PBE+D3(BJ) gives NbW3S8 in Pmm2, No. 25 ([100]–[001] shear strain: +2.25%) an average nearest-neighbour interatomic distance of 2.407 Å, a shortest Nb nearest-neighbour distance of 2.428 Å and a distance from niobium to the furthest atom in its first coordination sphere of 2.451 Å.
DFT (r2SCAN) predicts that TaN in I41md has an a-axis length of 2.901 Å, a lattice parameter c of 10.24 Å, a D_calc of 15.02 g/cc, an average nearest-neighbour interatomic distance of 2.215 Å, a shortest Ta nearest-neighbour distance of 2.215 Å and a distance from tantalum to the furthest atom in its first coordination sphere of 2.254 Å. As measured, TaN (phase not stated) has a density of 13800 kg/m³.
DFT (PBEsol) predicts that a 2D slab of MoS2 has an average in-plane Young's modulus Y_2D of 134.2 N/m.
PET-MAD-S 1.6 (machine-learned potential) gives In3Bi in Fm-3m, No. 225 an atomic volume of 28.1 Å^3/atom.